Simulation summary

The (010) surface of MgZnO2 in Pmc21 (11.2 Å film) was studied in r²SCAN, where its mean distance to the nearest neighbour equals 1.928 Å, its distance between the film's outermost nuclei equals 9.315 Å and its shortest distance between two atoms equals 1.879 Å. Within rVV10, a sheet of Ca2PbI6 in P-31m (3 layers) is found to have a cleavage energy of 0.2 J/m2. Within OFR2, the neutral Ti vacancy (Vac_Ti) (site 3 of 4) in Ti4TaV3Si8 in Pmm2, no. 25 (32-atom cell, from the pure elements) (remark: doubtful: it includes the strain energy of another functional's geometry) is found to have a defect formation energy of 1.8 eV. Within r²SCAN, Mg4AuO5 in I4/m, no. 87 is found to have a calculated band gap of 0.0 eV. A neutral S vacancy (next to 1 Hf and 2 V) in a sheet of Hf2VS4Te2 (27-atom cell) was studied in GGA-PBEsol, where its work function equals 4.9 eV. Within DFT-LDA, PuRh3 in Pm-3m, no. 221 (remark: doubtful: the reference from which the result counts may be unsound) is found to have an energy of formation of -0.2 eV/atom. Experiment gives it a formation enthalpy of -198 kJ/mol (298 K, Knudsen effusion mass spectrometry). the Mg5Pd4Sn (110) surface in P4/mmm, no. 123 (8.8 Å film) was studied in HSE, where its work function equals 4.0 eV. the RhCo2Pt (100) surface in I-4m2, no. 119 (7.4 Å film) was studied in r2SCAN+rVV10, where its work function equals 4.8 eV. the Ni3Sb (111) surface in Pm-3m, no. 221 (8.5 Å film) was studied in r²SCAN, where its calculated band gap equals 0.0 eV. Within PBEsol+DMFT, a Ga dopant on a Sn site (Ga_Sn) (next to 3 S and 3 Se) in V2Sn2S5Se3 in Pm, no. 6 (1 in 4) (remark: doubtful: the cells may differ in a second way, such as a distortion that only some of them made, so their differences needn't come from the stated change) is found to have a largest lasting moment of a d shell in the paramagnet of 0.921 μB and a largest instantaneous moment of a d shell of 1.946 μB. Within r2SCAN+rVV10, the CaAl2Si2-type BaMg2As2 (11-20) surface in P-3m1, no. 164 (11.2 Å film) is found to have a surface energy of 0.9 J/m2. A neutral Cu vacancy (site 2 of 3) in NiCu5Al6 in Cmmm (36-atom cell, from the pure elements) was studied in HSE (remark: doubtful: it includes the strain energy of another functional's geometry), where its defect formation energy equals -0.1 eV. A 2D sheet of TiBi in P4/nmm, no. 129 (1 layer) was studied in rev-vdW-DF2, where its energy of formation equals -0.1 eV/atom. MgTi2C in P6_3/mmc, no. 194 was studied in HSE, where its calculated band gap equals 0.0 eV. Within GGA-PBEsol, the (10-10) surface of Zr3PdAu2Zn3 in P-62m (12.9 Å film) is found to have a density of states within about 0.2 eV of the Fermi level of 0.868 states/eV per atom. The (11-20) surface of SrCuP in P-6m2 (10.1 Å film) was studied in HSE, where its electron affinity equals 2.6 eV. Within HSE, Zn substituting for Ga (next to 1 As and 3 P) in In4Ga2P3As3 in Pm (1 in 4) is found to have a calculated widest gap near the Fermi level of 0.968 eV and a calculated gap between filled and empty levels of 0.000 eV. As substituting for Si in reidite (ZrSiO4) in I41/a (1 in 4) was studied in r²SCAN, where its net spin moment of the cell equals 1 μB and its largest spin moment on one atom equals 0.187 μB. Within PET-OMat-S (machine-learned potential), Co4Si3Ge in Cm, no. 8 is found to have a shear modulus (Hill average) of 95.29 GPa, a Young's modulus (Hill average) of 241.2 GPa, a highest zone-centre vibration of the computed cell of 454.6 cm⁻¹, an energy of mixing from CoGe and CoSi in the C2/m structure of 4.888 meV/atom, a Poisson's ratio (Hill average) of 0.266 and a longitudinal speed of sound in a polycrystal of 6.719 km/s. the Co4Pt (110) surface in I4/m, no. 87 (8.0 Å film) was studied in GGA-PBEsol, where its net moment equals 1.5 μB/atom. Within GGA-PBEsol, the (010) surface of Ag3Zn3Al2 in C2/m (11.4 Å film) is found to have a density of states within about 0.2 eV of the Fermi level of 0.349 states/eV per atom. Within GGA-PBEsol, a Fe dopant on a Mn site (FeMn) (site 1 of 3) in Li7Mn5O12 in P2/m, no. 10 (1 in 10) (remark: doubtful: the run may have ended in a false, metastable or unconverged electronic or spin state) is found to have a density of states within about 0.4 eV of the Fermi level of 0.267 states/eV per atom, a spin polarisation near the Fermi level of -92.11 %, a net spin moment of the cell of 27 μB and a largest spin moment on one atom of 3.538 μB. Within MACE-MPA-0 (machine-learned potential), Zr12O3N in P312, no. 149 is found to have a bulk modulus of 134 GPa. Within GGA-PBEsol, a neutral B vacancy (site 1 of 3) in Ta2NbMoB4 in Amm2 (24-atom cell, from the pure elements) is found to have a defect formation energy of 2.5 eV.